gaseous AlBr3(py)⁻ (doublet, anion of: tribromo(pyridine)aluminium) was studied in ωB97X-D3(BJ), where its E_ZPE equals 2.500 eV.
Au adatom on free-standing monolayer 2H-MoSe2 was studied in rev-vdW-DF2, where its most stable charge state for E_F at midgap equals 0.00 e.
The etch step (*Si)Si(OH)3 + H2O(g) → *SiH + Si(OH)4(g) (H2O breaking the last Si-Si back bond; once the site has reacted with 2 H2O) on hydrogen-passivated Si0.5Ge0.5(100)-2×1 surface with a single H bonded to every dimer atom (on the Si atom starting with three Si–O bonds (1.63, 1.64, 1.65 Å) and one Si–Si bond (2.36 Å), rupture of the 2.36 Å bond, 1.22 nm² per cell) was studied in rev-vdW-DF2//r2SCAN+rVV10 (remark: not checked against measurements; may include the relief of strain in an etched pit; one random arrangement of the alloy), where its ΔE_rxn with reactants and products at infinite separation equals -0.98 eV, its reaction energy from separated reactants to adsorbed products equals -1.41 eV and its energy required to desorb the volatile reaction product equals 0.42 eV.
the dissociation of SiH2OCH(CH2N(CH3)2)(CH3)* into SiHOCH(CH2N(CH3)2)(CH3)* and H* on Ni(111) was studied in RPBE//rev-vdW-DF2 (remark: not checked against measurements), where its reaction energy relative to isolated adsorbed species, without coadsorbate interactions equals -0.38 eV.
The Cu interstitial (Cu(i)) in diamond cubic elemental silicon (Fd-3m, #227) (in the lowest-energy configuration along its migration path) was studied in hybrid DFT (HSE06) (remark: the same calculation in r2SCAN missed its lab check), where its isotropic elastic dipole in charge state +1 with the Fermi level at the VBM (positive for lattice expansion) equals 3.8 eV.
the gas-phase dissociative electron attachment e⁻ + SnCl3(dmae) → SnCl3⁻ + dmae (dmae: 2-dimethylaminoethoxo) was studied in B2GP-PLYP-D3(BJ)//ωB97X-D3(BJ) (remark: not checked against measurements), where its thermodynamic threshold (T = 0 K) equals -0.24 eV.
SiMe4 adsorbed on bare Cu(111) (coverage 1.14 per nm², intact) was studied in r2SCAN+rVV10, where its min. nonbonded d(H···Cu), H in adsorbate, Cu in surface equals 2.37 Å.
Within r2SCAN molecular dynamics, one impact of a neutral 15 eV He atom on bare (100) face of W (incident along the normal, on a line that passes 1.65 Å from W at the top and 1.80 Å from W at the top, slab at 0 K, at the moment of the greatest force on the projectile) (remark: one trajectory, not a mean) is found to have a force acting on the projectile of 42.1 eV/Å, a d(projectile–nearest W) of 1.17 Å, a projectile depth below the topmost host atom (negative if above) of 0.47 Å and a kinetic energy (KE) of the impinging particle of 0.65 eV.
Within RPBE on r2SCAN+rVV10 geometries, a ferroelectric Pca2_1 Hf0.5Zr0.5O2(001) film sandwiched between W(110) electrodes under short-circuit conditions (8 cation monolayers of ordered alloy strained +1% biaxially, misfit taken up by straining the bcc W, atomically abrupt interfaces, no domain walls, polarization referred to the cubic fluorite structure) (remark: not checked against measurements) is found to have an E_z in the film (+z along the out-of-plane polarization) of 1.6 MV/cm.
Within r2SCAN+rVV10, a 3-atom Co cluster on α-cristobalite SiO2(101) with 4.9 Si-CH3 per nm² (lowest form found, unreacted with the surface) (remark: this method missed its lab check; rests on an intact structure that is metastable against reacting with the surface) is found to have an E_b = [n E_adatom/slab − E_cluster/slab − (n − 1) E_slab]/n of 1.25 eV, a dissociation energy for loss of one atom as an isolated adatom of 1.87 eV and an average binding energy per atom of the supported cluster, free-atom reference (positive = bound) of 1.79 eV.
the gas-phase dissociative ionization e⁻ + CoCp(CO)2 → Co(CO)2⁺ + Cp + 2 e⁻ was studied in r2SCAN-D4//ωB97X-D3(BJ) (remark: not checked against measurements), where its thermodynamic threshold (T = 0 K) equals 11.12 eV.
Within r2SCAN+rVV10, Al0.67Sc0.33N (wurtzite), Ga content 8.33% of cation sites ((0001) film, +1% epitaxial strain, one Al28Sc16Ga4N48 SQS supercell) is found to have a density of 3.595 g/cm³, an effective polar-mode frequency perpendicular to the c-axis of 594 1/cm and an effective polar phonon frequency along the c axis of 465 1/cm.
Within LAK on r2SCAN geometries, a Zn atom (bonded to 4 O; 3.85 Å from the defect) at interstitial H (charge -1; as H on metal; nearest metals Zn at 1.7 Å, Zn at 1.9 Å, In at 2.2 Å, Zn at 2.7 Å and Ga at 3.5 Å) in amorphous In-Ga-Zn oxide (In:Ga:Zn = 1:1:2) (remark: such values missed their lab check; a learned potential made the glass; usually not the lowest form at this charge; the sign means little, as η is near 1) is found to have a zinc-67 quadrupolar coupling C_Q of 29.4 MHz.
Within PBE0-D4//rev-vdW-DF2, solid RhF6 (molecular crystal, space group Pnma, 4 formula units per primitive cell, hypothetical packing copied from the Ir analogue) (remark: the same calculation in rev-vdW-DF2 missed its lab check on differences between like compounds; melting and decomposition are ignored) is found to have a log10 vapour pressure (Pa) at -150 °C of -1.6, a log10 vapour pressure (Pa) at -100 °C of 2.7, a log10 vapour pressure (Pa) at -50 °C of 5.0, a log10 vapour pressure (Pa) at 25 °C of 6.9 and a subl. temp. (VP = 1 mmHg) of 165 K.
Within r2SCAN-D4//ωB97X-D3(BJ), the gas-phase dissociative ionization e⁻ + HfMe(NMe2)2 → HfMe(NMe2) + NMe2⁺ + 2 e⁻ (remark: not checked against measurements; the spin-orbit correction may lower a closed shell slightly too much; a ground state's spin is unsure; the ion is taken intact, though it has a lower isomer) is found to have a thermodynamic threshold (T = 0 K) of 12.54 eV.
Within r2SCAN+rVV10//rev-vdW-DF2, H scission step AlH3(N(CH3)3)* → AlH2(N(CH3)3)* + H* on the (110) facet of Mo (remark: the same calculation in rev-vdW-DF2 missed its lab check; it probably has a faster way to split) is found to have a transition-state energy relative to the adsorbed reactant of 0.07 eV and an apparent activation energy relative to the gas-phase reactant of -3.88 eV.
Within HSE06 on r2SCAN geometries, an O atom (bonded to 2 Ga and 1 Zn; 3.02 Å from the defect) at an O vacancy holding two H (charge +2; as one H on metal and a hydroxyl; the missing O was bonded to 2 Ga and 1 Zn; nearest metals Ga at 1.9 Å, Ga at 2.0 Å, Zn at 2.9 Å, Ga at 3.3 Å and Ga at 3.3 Å) in amorphous indium gallium zinc oxide with an atomic ratio of In:Ga:Zn = 1:3:2 (remark: such values missed their lab check; a learned potential made the glass) is found to have a ¹⁷O quadrupole coupling C_Q (eQV_zz/h) of 5.52 MHz.
the surface step Si3H8* + Cl* ⟶ SiH3SiH2SiH2* + HCl* on Mo3Si(110) terminated by Si was studied in rev-vdW-DF2 (remark: not checked against measurements; an adsorbate has partly split), where its reaction energy relative to isolated adsorbed species, without coadsorbate interactions equals 0.81 eV.
a two-atom system of uncharged K and Rh in free space (most stable electronic state found, E = 0 for the dissociated atoms) was studied in scalar-relativistic LDA (remark: not checked against measurements), where its E_int at R = 2 Å equals -1.924 eV and its E_int at R = 2.2 Å equals -1.964 eV.
Within transition-state theory on optB88-vdW//r2SCAN+rVV10, tricarbonyl(trimethylenemethane)ruthenium adsorbed on a full inhibitor layer of ethanol (bound by EtOH + OH* → C2H5O* + H2O; 4.1 per nm²), less one molecule per cell, on a-TiO2 with a surface OH coverage of 4.1 per nm² (cell footprint 1.46 nm²) (remark: not checked against measurements; one patch of a glass that a learned potential made; with estimated vibrations) is found to have an Arrhenius activation energy E_a,des for desorption of the intact molecule, T = 250 °C of 0.69 eV, a log10 of the first-order rate constant for molecular desorption in s⁻¹ at 150 °C of 9.3, a log10 of the first-order rate constant for molecular desorption in s⁻¹ at 250 °C of 10.9 and a log10 of the first-order rate constant for molecular desorption in s⁻¹ at 350 °C of 11.9.
Within RPBE//rev-vdW-DF2, the reaction SiF3N(CH3)2* → N(CH3)2* + SiF3* on Si-terminated hexagonal MoSi2(10-11) (remark: not checked against measurements) is found to have a reaction energy relative to isolated adsorbed species, without coadsorbate interactions of -0.13 eV.
The reaction Si-O + HF → Si-F + H-O of one molecule with one Si-O bond in organosilica glass (SiCOH) with equimolar CH3 and Si (model composition Si22C22O33H66) (one bond chosen as representative, 1.63 Å long, coordination 3 O + 1 C at the attacked Si and 2 Si at the leaving O, angle at that O 148°) was studied in rev-vdW-DF2 on r2SCAN+rVV10 geometries (remark: not checked against measurements; the glass is a bond-switching model), where its pre-reactive complex energy relative to the separated reactants (free molecule and empty glass) equals -0.32 eV.
Within LC-ωPBE-D3(BJ)/SMD//B3LYP-D4 with no outer waters, [Zr(OH)4(H2O)2](aq) + C4H6O6 ⇌ [Zr(C4H3O6)(OH)(H2O)3](aq) + 2 H2O (ligand, in any protonation state: L-tartrate) (remark: not checked against measurements, and ωB97M-V/SMD's mean absolute error on binding constants is 8.1 log units) is found to have a base-10 logarithm of the equilibrium constant at 25 °C of 12.1.
Sc at the Σ11 (113)[1-10] symmetric tilt grain boundary of fcc Rh (0.84 nm² per solute atom) was studied in DFT (r2SCAN) (remark: this method missed its lab check), where its energy change on moving the solute from a substitutional site in bulk Rh to the most stable segregation site equals -0.24 eV.